Simulation summary

Pd4Au3Sb in I4/mmm, No. 139 | DFT (r2SCAN) | (ρλ)_max (worst transport axis) 17.6 ×10⁻¹⁶ Ω m²
La2Ag3Al4Sn in P-4m2, No. 115 | DFT (r2SCAN) | (ρλ)_max (worst transport axis) 33.2 ×10⁻¹⁶ Ω m²
Cr2CoRh in Pmmm, No. 47 | DFT (r2SCAN) | (ρλ)_max (worst transport axis) 15.5 ×10⁻¹⁶ Ω m²
VPt9Ga2 in P4/mmm, No. 123 | DFT (r2SCAN) | (ρλ)_max (worst transport axis) 16.9 ×10⁻¹⁶ Ω m² | spin polarization of the current 4 %
ScPt3Al2 in P63/mmc, No. 194 | DFT (r2SCAN) | (ρλ)_max (worst transport axis) 30.8 ×10⁻¹⁶ Ω m²
Li3CdGa in P21/m, No. 11 | DFT (r2SCAN) | (ρλ)_max (worst transport axis) 25.1 ×10⁻¹⁶ Ω m²
MgZr2Al in P4/mmm | DFT (r2SCAN) | (ρλ)_max (worst transport axis) 18.0 ×10⁻¹⁶ Ω m²
Y2Cu2Sn in Immm, No. 71 | DFT (r2SCAN) | (ρλ)_max (worst transport axis) 22.1 ×10⁻¹⁶ Ω m² | spin polarization of the current -4 %
Ca2ZrTaN4 in P2/m, No. 10 | DFT (r2SCAN) | (ρλ)_max (worst transport axis) 19.9 ×10⁻¹⁶ Ω m²
Rh5PtGa4 in P4/mmm, No. 123 | DFT (r2SCAN) | (ρλ)_max (worst transport axis) 39.3 ×10⁻¹⁶ Ω m² | spin polarization of the current 3 %
La8Co4Au in C2/m, No. 12 | DFT (r2SCAN) | (ρλ)_max (worst transport axis) 39.0 ×10⁻¹⁶ Ω m²
Sr2RhAu3Sn4 in P-4m2, No. 115 | DFT (r2SCAN) | (ρλ)_max (worst transport axis) 43.4 ×10⁻¹⁶ Ω m²
SrCuSb in P-6m2, No. 187 | r2SCAN+rVV10 | (ρλ)_max (worst transport axis) 79.3 ×10⁻¹⁶ Ω m²
Ba2Cu3P4 in Ibam | DFT (r2SCAN) | (ρλ)_max (worst transport axis) 39.5 ×10⁻¹⁶ Ω m²
Ti4Rh5In in P4/mmm, No. 123 | DFT (r2SCAN) | (ρλ)_max (worst transport axis) 12.7 ×10⁻¹⁶ Ω m²
Fe2Pd5Au2 in C2/m, No. 12 | DFT (r2SCAN) | (ρλ)_max (worst transport axis) 17.7 ×10⁻¹⁶ Ω m² | spin polarization of the current 65 %
Sc2VC2 in C2/c | DFT (r2SCAN) | (ρλ)_max (worst transport axis) 28.2 ×10⁻¹⁶ Ω m²
AgAl7 in Fmmm | DFT (r2SCAN) | (ρλ)_max (worst transport axis) 7.95 ×10⁻¹⁶ Ω m²
Rh5PdAl6 in Immm, No. 71 | DFT (r2SCAN) | (ρλ)_max (worst transport axis) 17.6 ×10⁻¹⁶ Ω m²
NbW5Mo4 in P4/mmm | DFT (r2SCAN) | (ρλ)_max (worst transport axis) 10.8 ×10⁻¹⁶ Ω m²
Ti4Sb2AsP in P-3m1 | DFT (r2SCAN) | (ρλ)_max (worst transport axis) 55.6 ×10⁻¹⁶ Ω m²
Sr2Rh4Sb3As in P-4m2, No. 115 | DFT (r2SCAN) | (ρλ)_max (worst transport axis) 65.5 ×10⁻¹⁶ Ω m²
Y4In in C2/m | DFT (r2SCAN) | (ρλ)_max (worst transport axis) 52.1 ×10⁻¹⁶ Ω m² | spin polarization of the current 38 %
HfNiSi in Pnma, No. 62 | DFT (r2SCAN) | (ρλ)_max (worst transport axis) 140 ×10⁻¹⁶ Ω m²